crystal	symmetry	system	functional	remark	isotropic ⁶⁹Ga hyperfine coupling a [MHz]	axial ⁶⁹Ga hyperfine coupling b (A∥ = a + 2b) [MHz]
wurtzite GaN	P63mc	Al on Ga's site next to interstitial F, charge 0, spin 1/2, about Cs symmetry, nucleus: Ga with 4 N at 1.94 to 1.95 Å, 1.94 Å from the atom with the most spin, mean of 2 alike	r2SCAN on HSE06 geometries	this charge is never the stable one; the isotropic part lacks core polarization; in a test radical the isotropic part was over 25% off the all-electron value	-63.5	-1.81
beta-Ga<sub>2</sub>O<sub>3</sub>	-	N dopant on an O site next to a S dopant on an O site, charge 0, spin 1/2, on the O site with 3 Ga at a mean 1.91 Å and the O site with 3 Ga at a mean 1.87 Å, about C1 symmetry, nucleus: Ga with 3 O at 1.84 to 1.87 Å and 1 N at 1.89 Å, 1.89 Å from the atom with the most spin	HSE06	this charge is never the stable one; the isotropic part lacks core polarization	-119	2.93